formula	space group	case	method	remark	mean phonon-defect scattering rate from the force-constant change alone (2 THz) [ns⁻¹]	mean phonon-defect scattering rate from the force-constant change alone (3 THz) [ns⁻¹]	mean phonon-defect scattering rate from the force-constant change alone (4 THz) [ns⁻¹]	mean phonon-defect scattering rate from the force-constant change alone (6 THz) [ns⁻¹]	mean phonon-defect scattering rate from the force-constant change alone (8 THz) [ns⁻¹]	mean phonon-defect scattering rate from the force-constant change alone (12 THz) [ns⁻¹]
4H-SiC	P63mc	Cr on Si's site, 4H polytype, hexagonal (h) Si site, neutral, 2 unpaired electrons, 1e20 defects/cm³	HSE06 (partly with r²SCAN force constants) + T-matrix and Boltzmann transport	the same calculation in r2SCAN missed its lab check; leaves out scattering by the defect's spin or reorientation; from a small supercell, whose images affect the defect strongly	0.069	0.35	1.1	6.5	50	34